Computed values

r2SCAN on HSE06 geometries run on diamond cubic Si, vanadium at an interstitial site, charge 0, spin 5/2, about Td symmetry, nucleus: Si with 4 Si at 2.31 to 2.35 Å, 4.8 Å from the atom with the most spin, mean of 4 alike (remark: the ground state is unsure; the isotropic part lacks core polarization) finished: isotropic ²⁹Si hyperfine coupling a = -3.01 MHz, axial ²⁹Si hyperfine coupling b (A∥ = a + 2b) = -0.01 MHz
r2SCAN on HSE06 geometries run on 4H-SiC, As_Si-V_C complex, 4H polytype, charge 0, spin 1/2, on the hexagonal site of Si and the quasi-cubic site of C, about Cs symmetry, nucleus: Si with 3 C at 1.87 to 1.98 Å, 3.04 Å from the atom with the most spin, mean of 2 alike (remark: the isotropic part lacks core polarization) finished: isotropic ²⁹Si hyperfine coupling a = -32.3 MHz, axial ²⁹Si hyperfine coupling b (A∥ = a + 2b) = -6.27 MHz
DFT-HSE06 run on alpha-quartz SiO2 (space group P3221), N_O-F_i complex, charge -1, spin 1/2, about C1 symmetry, nucleus: Si with 3 O at 1.66 to 1.72 Å, 1 F at 1.72 Å and 1 N at 1.73 Å, 1.73 Å from the atom with the most spin (remark: the isotropic part lacks core polarization) finished: isotropic ²⁹Si hyperfine coupling a = 33.0 MHz, axial ²⁹Si hyperfine coupling b (A∥ = a + 2b) = -0.95 MHz
PBEsol on HSE06 geometries run on β-Si3N4 (space group P63/m), Cr_Si, charge -1, spin 3/2, about Cs symmetry, nucleus: Si with 4 N at 1.68 to 1.75 Å, 3.01 Å from the atom with the most spin (remark: the isotropic part lacks core polarization) finished: isotropic ²⁹Si hyperfine coupling a = -6.88 MHz, axial ²⁹Si hyperfine coupling b (A∥ = a + 2b) = -0.62 MHz
PBEsol on HSE06 geometries run on sinoite (Si2N2O), Ti_Si, charge -2, spin 1, about C1 symmetry, nucleus: Si with 1 O at 1.64 Å and 3 N at 1.65 to 1.75 Å, 3.07 Å from the atom with the most spin (remark: this charge is never the stable one; the ground state is unsure; the isotropic part lacks core polarization) finished: isotropic ²⁹Si hyperfine coupling a = -34.2 MHz, axial ²⁹Si hyperfine coupling b (A∥ = a + 2b) = -0.73 MHz